Simulation summary

crystal, method, result
"Fm-3m SrS(100) on Fddd InOF(101), fit 2", r2SCAN+rVV10, work of separation 0.643 J/m²; shortest distance across 2.39 Å; interface dipole -0.757 eV
Sb/InP(110), r2SCAN, interface energy 0.660 J/m²